Computed values

NbGaAl$_2$ (No. 119); DFT (r2SCAN); product of resistivity and electron mean free path along the least favourable axis: 134 ×10⁻¹⁶ Ω m²
YPdAgSi$_2$ (No. 119); DFT (r2SCAN) (remark: metallic, and in good metals electrons carry most of the heat); K/μ: 2.09; v$_l$: 5.51 km/s; shear-wave speed c$_s$: 2.98 km/s; Debye-averaged speed of sound: 3.32 km/s; Debye temp.: 380 K; minimum phonon thermal conductivity: 0.94 W m⁻¹ K⁻¹
TlAgHgF6 (P42nm); DFT (r2SCAN); d$_{NN}$(Tl–F): 2.16 Å; d$_{NN}$(Hg–F): 2.26 Å; d$_{NN}$(Ag–F): 2.34 Å
ordered LaAg$_2$In$_{0.5}$Ga$_{1.5}$ (No. 115); DFT (r2SCAN); partial DOS of La 5d states at E$_F$ per eV and La atom: 1.19; partial DOS of La 4f states at E$_F$ per eV and La atom: 0.11; partial DOS of Ag 4d states at E$_F$ per eV and Ag atom: 0.097; partial DOS of In 5s states at E$_F$ per eV and In atom: 0.047; partial DOS of In 5p states at E$_F$ per eV and In atom: 0.47; partial DOS of Ga 4s states at E$_F$ per eV and Ga atom: 0.044
β-CsCoO$_2$; r2SCAN+U; linear pressure coefficient of E$_g$: -19.3 meV/GPa; theoretical hydrostatic deformation potential of the gap (dE_g/dlnV): 0.72 eV; theoretical derivative of the smallest direct gap with respect to ln V: 0.46 eV; log-log slope of magnetic moment versus volume: 0.05; hydrostatic bulk modulus: 37.2 GPa
MoPt$_2$GeSi$_2$ (No. 26); DFT (r2SCAN); ε″ (interband, 0.5 eV): 20; ε″ (interband, 0.75 eV): 9.6; ε″ (interband, 1 eV): 8.4; ε″ (interband, 1.25 eV): 11; ε″ (interband, 1.5 eV): 16; ε″ (interband, 2 eV): 18
Ba$_3$Pd$_2$O$_7$ (No. 139); DFT (r2SCAN); reflectance at 450 nm: 14 %; reflectance at 550 nm: 26 %; reflectance at 633 nm: 30 %; reflectance at 650 nm: 36 %
SrCa3Mg8 (R3m); DFT (r2SCAN); λ at the reflectance dip: 440 nm; reflectance R(λ$_{dip}$): 52 %